DFT results

inverse perovskite TlCa$_{3}$N(100) slab; RPBE (remark: on the Ca2N side of (100), next to Ca, N and Tl); final-state energy E$_{FS}$ for N$_{2}$ dissociation (adjacent fragments, RPBE): 0.06 eV
PbCN2 (space group Pnma); G0W0 from r2SCAN; calculated electronic energy gap E$_{g}$ in the G0W0 approximation: 2.95 eV
Sr$_{2}$SeS (space group No. 166); the study of doping limits (r2SCAN+rVV10, against HSE06's band edges); n-type doping limit below the CBM: -1.45 eV; Fermi-level limit for hole doping, measured upward from the top of the valence band: -0.46 eV; minimum of the electron and hole doping limits: -1.45 eV
RbYP2O7 (space group P21/c), (111) surface; r2SCAN; surface energy γ: 0.66 J/m^2
Sm2CoC (space group Immm); r2SCAN (remark: 4f moments left out); largest atom-resolved magnetic moment: 1.11 Bohr magnetons; J$_{s}$: 0.00 T; spin polarization ratio at the Fermi energy (absolute value): 0.00 %; ferromagnetic stabilization energy relative to the lowest competing magnetic order: -48 meV per magnetic atom
Zn$_{12}$Mg$_{3}$CaTe$_{16}$(116) slab (space group No. 119); r2SCAN; surface energy γ: 0.47 J/m^2
Sn$_{8}$CaBa$_{15}$O$_{32}$ (space group No. 8); r2SCANh; magnetic moment: 0.00 μ_B/atom
Al$_{15}$Ag$_{16}$SbSe$_{8}$S$_{24}$(1-10) slab (space group No. 1); r2SCAN; surface energy γ: 0.49 J/m^2
kyawthuite (bismuth antimonate); HSE06; calculated E$_{g}$^dir: 4.41 eV
GaCd$_{2}$AgS$_{4}$(102) slab (space group No. 121); r2SCAN+rVV10; surface energy γ: 0.61 J/m^2
FeCaPH (space group No. 129); r2SCAN; average volume per atom: 14.7 Å³/atom
orthorhombic AgZr<sub>23</sub>N<sub>12</sub> (space group Pmm2), no spin; r2SCAN; calculated band gap E$_{g}$: 0.00 eV